Computed values

Task: estimate the r2SCAN meta-GGA result for ordered LiAg2In0.5Ga0.5 in P4/mmm.
Answer: interband imaginary permittivity ε″ at 0.5 eV 37, interband imaginary permittivity ε″ at 0.75 eV 30, interband imaginary permittivity ε″ at 1 eV 20, interband imaginary permittivity ε″ at 1.25 eV 7.7, interband imaginary permittivity ε″ at 1.5 eV 4.0 and interband imaginary permittivity ε″ at 2 eV 1.7

Task: estimate the r2SCAN meta-GGA result for Ba2PdZn7 in P-4m2.
Answer: interband imaginary permittivity ε″ at 3 eV 6.6 and interband imaginary permittivity ε″ at 5 eV 4.6

Q: What does r2SCAN meta-GGA give for Ca2MgAu3Zn4 in P-4m2?
A: The interband imaginary permittivity ε″ at 0.5 eV is 91, the interband imaginary permittivity ε″ at 0.75 eV is 50, the interband imaginary permittivity ε″ at 1 eV is 30, the interband imaginary permittivity ε″ at 1.25 eV is 23, the interband imaginary permittivity ε″ at 1.5 eV is 20 and the interband imaginary permittivity ε″ at 2 eV is 10.

Task: estimate the r2SCAN meta-GGA result for Yb3Ag2 in P4/mbm.
Answer: interband imaginary permittivity ε″ at 0.5 eV 85, interband imaginary permittivity ε″ at 0.75 eV 61, interband imaginary permittivity ε″ at 1 eV 48, interband imaginary permittivity ε″ at 1.25 eV 36, interband imaginary permittivity ε″ at 1.5 eV 27 and interband imaginary permittivity ε″ at 2 eV 13

Q: What does r2SCAN meta-GGA give for Zr3Rh4Si4 in Immm?
A: The interband imaginary permittivity ε″ at 3 eV is 15 and the interband imaginary permittivity ε″ at 5 eV is 8.7.

Q: What does r2SCAN meta-GGA give for Pt3AuZn8 in I4/mmm?
A: The interband imaginary permittivity ε″ at 3 eV is 7.2 and the interband imaginary permittivity ε″ at 5 eV is 4.1.

Q: What does r2SCAN meta-GGA give for Y2AgS in Cmcm?
A: The interband imaginary permittivity ε″ at 3 eV is 5.4 and the interband imaginary permittivity ε″ at 5 eV is 4.9.

Q: What does r2SCAN meta-GGA give for Ru4Rh4Pt in I4/mmm?
A: The interband imaginary permittivity ε″ at 3 eV is 20 and the interband imaginary permittivity ε″ at 5 eV is 4.5.